DFT results

amorphous SiO2 with 4.1 OH per nm², C atom (in a molecule with no bond to the surface; bonded to 3 H and C; one of 2 alike) of intact adsorbed HNEt2, coverage 0.69 per nm²
functional: r²SCAN+rVV10
remark: one small patch, and a learned potential made the glass; the surface is metastable, as it has a lower form; at best metastable, as a reacted form is lower
length of the C–H bond: 1.09 Å
d(C–C): 1.52 Å
z − z(top heavy atom of the adsorbate-free surface): -0.8 Å